| Formula | System | Theory | Remark | Result |
|---|---|---|---|---|
| amorphous MoO₃ with 4.1 OH/nm² (model of the native oxide on Mo) | reaction O-H* + Ru(tmm)(CO)3 → O-Ru(CO)3(tmm·H)* (Ru(tmm)(CO)3 = tricarbonyl(trimethylenemethane)ruthenium) at a full inhibitor layer of (dimethylamino)trimethylsilane (bound by SiMe3(NMe2) + H* → SiC3H9* + C2H7N; 2.7 per nm²), less one molecule per cell,, 1.46 nm² surface unit cell | rev-vdW-DF2//r²SCAN+rVV10 | not checked against measurements; one patch of a glass that a learned potential made | reaction energy to the adsorbed products, relative to the separated reactants -0.78 eV |
| OH-terminated amorphous Al₂O₃ (7.2 OH nm⁻²) | reaction W(CO)6 → W(CO)5* + CO at a full inhibitor layer of aniline (bound by aniline + OH* → C6H6N* + H2O; 4.5 per nm²), less one molecule per cell,, 1.11 nm² surface unit cell | HSE06-D3(BJ)//r²SCAN+rVV10 | not checked against measurements; one patch of a glass that a learned potential made; the slab has a lower form | reaction energy to the adsorbed products, relative to the separated reactants 2.14 eV; overall energy change of reaction from isolated reactants to isolated products 2.25 eV |
| surface step cyclo[CH(SiCl₂)CHCHCHCH]* → (Cp)* + SiCl₂* on the Ru/Si-terminated CsCl-type RuSi(110) surface | - | rev-vdW-DF2 | not checked against measurements | energy of reaction with all species adsorbed separately 0.37 eV |
| OH-terminated amorphous HfO₂ (6.7 OH nm⁻²) | reaction O-H* + HfCp(NMe2)3 → O-Hf(C5H5)(NMe2)2* + HNMe2 (HfCp(NMe2)3 = (cyclopentadienyl)tris(dimethylamido)hafnium) at a full inhibitor layer of iodoethane (bound by EtI → C2H5* + I*; 1.7 per nm²), 1.19 nm² surface unit cell | HSE06-D3(BJ)//r²SCAN+rVV10 | not checked against measurements; a spectator ligand has slipped on or left its metal; one patch of a glass that a learned potential made | reaction energy to the adsorbed products, relative to the separated reactants -1.20 eV |
| amorphous SiO₂ with a surface OH concentration of 4.1 per nm² | reaction O-H* + (O)2SiHCl* → (O)3SiH* + HCl (later ligand exchange; following O-H* + SiHCl3 → O-SiHCl2* + HCl and then O-H* + O-SiHCl2* → (O)2SiHCl* + HCl; the grafted Si is bonded to two O of the surface), surface cell area 1.45 nm² | r²SCAN+rVV10 | not checked against measurements; may be largely strain; one patch of a glass that a learned potential made | overall reaction energy, products separated 1.98 eV; surface reaction energy excluding product desorption 1.75 eV; E_des (product) 0.23 eV |
| bare Ru(0001) slab | reaction HfCp(NMe2)3 → Hf(C5H5)(NMe2)2* + NMe2* (HfCp(NMe2)3 = (cyclopentadienyl)tris(dimethylamido)hafnium) at a full inhibitor layer of diethyl sulfide (bound by Et2S → C2H5S* + C2H5*; 2.5 per nm²), 1.57 nm² surface unit cell | rev-vdW-DF2//r²SCAN+rVV10 | not checked against measurements; the inhibitors move aside, over an unknown barrier | reaction energy to the adsorbed products, relative to the separated reactants 1.58 eV |
| the reaction SiH2N(CH3)2* → SiHN(CH3)2* + H* on Ni/Si-terminated NiSi(111) | - | optB88-vdW//rev-vdW-DF2 | not checked against measurements | energy of reaction with all species adsorbed separately -0.39 eV |
| bond-breaking step that turns adsorbed AlFI₃ into adsorbed AlI₃ plus fluorine adatom on Al/Rh-terminated RhAl(110) | - | RPBE//rev-vdW-DF2 | this method puts whole depositions too far uphill; an adsorbate has partly split | energy of reaction with all species adsorbed separately 1.05 eV |
| Mo(CH₂CHCH₂)₄* + H* → Mo(CH₂CHCH₂)₃* + CH₃CHCH₂* step on the (110) surface of Mo | - | optB88-vdW//rev-vdW-DF2 | this method puts whole depositions too far uphill | energy of reaction with all species adsorbed separately -3.47 eV |
| clean (100) surface of TiN | reaction triazole → C2H3N3* (with its ring open; triazole = 1,2,4-triazole), 1.16 nm² surface unit cell | optB88-vdW//r²SCAN+rVV10 | not checked against measurements | reaction energy to the adsorbed products, relative to the separated reactants -1.96 eV |
| the reaction H2O* + O* → 2 OH* on Si-terminated PtSi(011) (axes b < a < c) | - | rev-vdW-DF2 | not checked against measurements; the surface itself rearranges | energy of reaction with all species adsorbed separately -2.00 eV |
| SiOCN (amorphous, 11 at% H, model formula Si₄₀O₄₀N₁₈C₁₀H₁₄) | reaction Si-N + H2O → Si-OH + H-N of one molecule with one Si-N bond, arithmetic mean across 3 typical bonds | PBE0-D3(BJ) on r²SCAN+rVV10 geometries | the same calculation in r2SCAN+rVV10 missed its lab check on reaction energies; the glass is a bond-switching model; at some sites the attacked bond doesn't fully break; at some sites it includes a lasting rearrangement of the glass | ΔEr with respect to the isolated gas molecule and the empty glass host (exothermic if < 0) 0.80 eV |
| Si₂N₂O with an amorphous structure | reaction Si-O + H2O → Si-OH + H-O of one molecule with one Si-O bond, one bond chosen as representative, 1.64 Å long, coordination 1 O + 3 N at the attacked Si and 2 Si at the leaving O, angle at that O 114° | PBE0-D3(BJ) on r²SCAN+rVV10 geometries | the same calculation in r2SCAN+rVV10 missed its lab check on reaction energies; a learned potential made the glass; other bonds change too; the attacked bond doesn't fully break | ΔEr with respect to the isolated gas molecule and the empty glass host (exothermic if < 0) 1.21 eV |
| *Al(C₂H₅)Cl → *AlCl + *C₂H₅ on the Al-terminated (110) facet of Al₃Ta | - | RPBE//rev-vdW-DF2 | this method puts whole depositions too far uphill | energy of reaction with all species adsorbed separately 0.56 eV |
| CH₂NH₂* → CH₂* + NH₂* on Si-terminated tetragonal MoSi₂(112) | - | r²SCAN+rVV10//rev-vdW-DF2 | not checked against measurements | energy of reaction with all species adsorbed separately -0.92 eV |
| elementary step SiF₂N(CH₃)₂* → SiFN(CH₃)₂* + F* on the Ni-terminated (100) surface of δ-Ni₂Si (axes b < a < c) | - | optB88-vdW//rev-vdW-DF2 | not checked against measurements | energy of reaction with all species adsorbed separately 0.73 eV |
| (2×1) Si₀.₅Ge₀.₅(100) with one hydrogen atom chemisorbed on each atom of the surface dimers | etch step (*Ge)2(*SiH)GeH + F(g) → (*Ge)2(*SiH)Ge• + HF(g) (F• taking H), 1.22 nm² supercell | r²SCAN+rVV10 | not checked against measurements; one random arrangement of the alloy | relative energy of the separated products (separated reactants = 0) -2.80 eV; energy of reaction from infinitely separated reactants to surface-bound products prior to desorption -3.05 eV; energy required to desorb the volatile reaction product 0.25 eV |
| reaction SiCl₂F₂(a) → SiClF₂(a) + Cl(a) on IrSi(011), Si termination, b < a < c axis convention | - | optB88-vdW//rev-vdW-DF2 | not checked against measurements | energy of reaction with all species adsorbed separately -1.49 eV |
| Si(100)-(2×1) surface with every surface dimer terminated by one Br per atom | etch step (*Si)2SiBr2 → the surface without it + SiBr2(g) (SiBr2 leaving; once the site has reacted with 1 HBr), surface unit cell of 1.18 nm² | r²SCAN+rVV10 | not checked against measurements; includes the strain of a crowded layer | reaction energy excluding product desorption 1.78 eV |
| otherwise H-passivated GaN(0001) slab in which one Si replaces the nearest like top-layer atom not bonded to the reactive site | reaction NH2* + H* → NH3(g) (recombinative desorption) at two neighbouring top atoms (Ga-NH2 and Ga-H), H-covered to 0.75 monolayer, 1.05 nm² periodic surface cell | r²SCAN+rVV10 | not checked against measurements; the surface rearranged as it relaxed | overall reaction energy, products separated 2.81 eV; surface reaction energy excluding product desorption 1.36 eV; E_des (product) 1.45 eV |
| otherwise hydrogen-terminated 4H-SiC(0001) surface with steps one bilayer high | reaction BH2* → BH* + H* (decomposition of an adsorbed fragment; the group's H moves to a surface C atom that is two bonds from its site) at two neighbouring atoms of a step's edge (C-BH2 and bare C), surface cell area 2.62 nm² | RPBE//r²SCAN+rVV10 | not checked against measurements; other bonds change too | ΔE_rxn -0.66 eV |
| decomposition of surface-bound (CH₃)₃CNH₂ to surface-bound CH₃C(CH₂)(CH₃)NH₂ and hydrogen adatom on W(110) | - | RPBE//rev-vdW-DF2 | not checked against measurements | energy of reaction with all species adsorbed separately -0.38 eV |
| decomposition of surface-bound CH₃CH(CH₂)OH to surface-bound CH₂CH(CH₂)OH and hydrogen adatom on Ir(111) | - | rev-vdW-DF2 | not checked against measurements | energy of reaction with all species adsorbed separately -0.32 eV |
| reaction Al(acac)(CH3)2* → Al(acac)(CH3)* + CH3* on Al/Sc-terminated Al3Sc(111) | acac: acetylacetonate | r²SCAN+rVV10//rev-vdW-DF2 | this method puts whole depositions too far uphill | energy of reaction with all species adsorbed separately -0.05 eV |